MgAg5Al4 [P4/mmm]; SevenNet-0 (machine-learned potential); lowest optical phonon at the zone centre (negative if imaginary) 25.92 cm⁻¹
hexagonal Lu2AsTe [No. 194]; r2SCAN meta-GGA; lowest optical phonon at the zone centre (negative if imaginary) 56.16 cm⁻¹
orthorhombic Co3SrB [No. 74]; DFT (PBEsol); lowest optical phonon at the zone centre (negative if imaginary) 83.28 cm⁻¹
Pt2Ga5 [R-3m]; PET-OMAD-S (machine-learned potential); lowest optical phonon at the zone centre (negative if imaginary) 48.43 cm⁻¹
rhombohedral CaSr4Te5 [No. 166]; SevenNet-l3i5 (machine-learned potential); lowest optical phonon at the zone centre (negative if imaginary) 34.46 cm⁻¹
cubic AgBC4As4 [No. 215]; SevenNet-0 (machine-learned potential); lowest optical phonon at the zone centre (negative if imaginary) -47.62 cm⁻¹
tetragonal NiRuZrHf [No. 99]; SevenNet-l3i5 (machine-learned potential); lowest optical phonon at the zone centre (negative if imaginary) 62.60 cm⁻¹
rhombohedral NiCd6 [No. 148]; HSE12s; lowest optical phonon at the zone centre (negative if imaginary) 61.66 cm⁻¹
PtCo3Ge2 [P-6m2]; PET-OMat-S (machine-learned potential); lowest optical phonon at the zone centre (negative if imaginary) -32.42 cm⁻¹
cubic Al2AgCo [No. 225]; DFT (PBEsol); lowest optical phonon at the zone centre (negative if imaginary) 130.0 cm⁻¹
triclinic Zn2Cd2MgO5 [No. 1]; DFT (PBEsol) (remark: doubtful: it relaxed to a cell whose proportions differ from the given one's by over 8%); lowest optical phonon at the zone centre (negative if imaginary) 54.44 cm⁻¹
triclinic C10H2CuF12O4 [No. 2], at 1 gigapascals; rVV10; lowest optical phonon at the zone centre (negative if imaginary) 35.30 cm⁻¹
trigonal Zn2HgS2Te [No. 156]; Stillinger-Weber (force field); lowest optical phonon at the zone centre (negative if imaginary) 27.63 cm⁻¹
trigonal BeHgMg2Te4 [No. 156]; SevenNet-0 (machine-learned potential); lowest optical phonon at the zone centre (negative if imaginary) 22.16 cm⁻¹
orthorhombic PtGeO [No. 29]; DFT (PBEsol); lowest optical phonon at the zone centre (negative if imaginary) 100.3 cm⁻¹; mean electronic relative permittivity 13.18; long-wavelength refractive index (mean over directions) 3.630
monoclinic Ga3Ru2La3 [No. 12]; PET-OMat-S (machine-learned potential); lowest optical phonon at the zone centre (negative if imaginary) 12.95 cm⁻¹
trigonal Ga2Mg2Te2Se3 [No. 164]; optPBE-vdW; lowest optical phonon at the zone centre (negative if imaginary) 27.93 cm⁻¹
ZnAs2F12 [P-1]; rev-vdW-DF2; lowest optical phonon at the zone centre (negative if imaginary) 70.98 cm⁻¹
Pb2CdSnTe4 [R3m]; PET-OMat-S (machine-learned potential); lowest optical phonon at the zone centre (negative if imaginary) 26.25 cm⁻¹
hexagonal YSiGe [No. 194]; PET-OMAD-S (machine-learned potential); lowest optical phonon at the zone centre (negative if imaginary) 84.67 cm⁻¹
triclinic C15Bi2O15W3 [No. 2], at 2 gigapascals; r²SCAN+rVV10; lowest optical phonon at the zone centre (negative if imaginary) 18.59 cm⁻¹
tetragonal ZnPt4Fe [No. 123]; r2SCAN meta-GGA; lowest optical phonon at the zone centre (negative if imaginary) 55.59 cm⁻¹
monoclinic Sn4CuAg4Au [No. 6]; SevenNet-l3i5 (machine-learned potential); lowest optical phonon at the zone centre (negative if imaginary) 20.67 cm⁻¹
monoclinic AlPd2Si [No. 14]; DFT (PBEsol); lowest optical phonon at the zone centre (negative if imaginary) 91.38 cm⁻¹